Simulation summary

Crystal, Space group, Case, Functional, Remark, Electron effective mass m* [m₀]
tetragonal Sr2MgWO6, "I4/m, tetragonal", +0.5% uniaxial strain parallel to [001], DFT-PBE, doubtful, 1.26
monoclinic Cd3HgS3Se, "Pm, monoclinic", -, GLLB-SC, -, 0.11
MnS, Cmc21, +3% shear strain between [100] and [010], DFT-PBEsol, doubtful, 1.94
SrPbSn2O6, I-42m, -, DFT-PBE, -, 0.44
monoclinic BaTi2O5, "C2/m, monoclinic", "+3% (001) biaxial strain, out-of-plane dimension fixed", DFT-PBE, -, 0.96
Tl3AsS3, R3m, +4.5% shear strain between [0001] and [11-20], GLLB-SC, -, 0.38
KTlI2, P-3m1, -, DFT-PBE, -, 0.38
orthorhombic KCoO2, "Cmme, orthorhombic", biaxially strained by +1% in the (001) plane, DFT (LDA), doubtful, 2.95
CdSc2S4, I-4, -, SCAN, -, 1.38
Ga3AlO6, Cm, "+1.6% uniaxial strain along [010], other dimensions held", PBEsol+D3, -, 0.25
SnSiSSe3, P3m1, -, PBE+D3(BJ), -, 0.35
orthorhombic Ga2AlPAs2, "Imm2, orthorhombic", -, DFT-PBEsol, -, 0.09